First-principles data

Crystal	Symmetry	Case	Theory	Remark	Magnetic moment per atom [Bohr magnetons per atom]
trigonal BaCoO₂	P3₁21, no. 152	-	DFT-r2SCAN	-	0.75
monoclinic Ag₃Cr₃SeS₂Te₃	Cm, no. 8	-	DFT (LDA)	-	0.75
cubic MnFe (110)	Pm3̄m, no. 221	5.9 Å film	DFT-PBEsol	-	1.68
B2 HfCo	Pm3̄m, no. 221	-	DFT-PBE	doubtful	0.46
tetragonal Fe₂Mn (001)	I4/mmm, no. 139	10.6 Å film	DFT-PBEsol	doubtful	0.82
CdI2-type iron(II) bromide	P3̄m1, no. 164	two-dimensional structure, 3 layers	DFT-PBEsol	-	1.33
B2 iron rhodium (110)	-	8.4 Å film	DFT-r2SCAN	-	2.17
hexagonal ReFe₃ (0001)	P6₃/mmc, no. 194	4.0 Å film	DFT-r2SCAN	doubtful	1.22
tetragonal ZrTiCoSi₂	I4̄m2, no. 119	-	revPBE	-	0.23
NiSnO2Cl2	Pmm2	-	rev-vdW-DF2	-	0.33
L10 PdNi (110)	-	11.3 Å film	r2SCAN+rVV10	-	0.60
Fe4Co	R-3m	-	DFT-PBE	-	2.36
MnPtSb	-	(110)-oriented slab, about 11 Å thick, with Cu for the outermost Mn	DFT-PBE	-	0.84
IrCoCdSi	P4mm	(110) surface, 4.0 Å film	optB88-vdW	-	0.33
orthorhombic Cu₂In₂HfSnO₈	Imm2, no. 44	-	vdW-DF-cx	-	0.02
GdLaO3	P3m1	-	DFT-PBEsol	-	1.40
trigonal CrPtTe₂ (112̄0)	P3̄m1, no. 164	4.2 Å film	DFT (LDA)	-	0.57
orthorhombic ordered VTa₀.₅Nb₀.₅O₄	C222, no. 21	-	SCAN	-	0.33
cubic ordered Zn₀.₅Cd₀.₅Ni₂O₄	F4̄3m, no. 216	-	PBEsol+U	-	0.29
Co	-	(111) film, about 8 Å thick, with Ru for the outermost Co	DFT-PBE	-	0.74
cubic PtFeNi₆	Fm3̄m, no. 225	-	DFT-PBEsol	-	0.86
bcc iron (111)	-	4.1 Å film	DFT-PBE	-	2.72
hexagonal CoZn (112̄0)	P6̄m2, no. 187	7.7 Å film	DFT-PBEsol	-	0.68
CaMnSi	P4/nmm	(100) surface, 5.9 Å film	RPBE	-	0.73